H at the Σ9 (114)[1-10] symmetric tilt grain boundary in bcc W, 1.17 solute atoms per nm² | PBEsol (remark: the same calculation in r2SCAN missed its lab check) | impurity segregation energy at its preferred segregation site, relative to its preferred site in bulk tungsten (negative if bound) -1.12 eV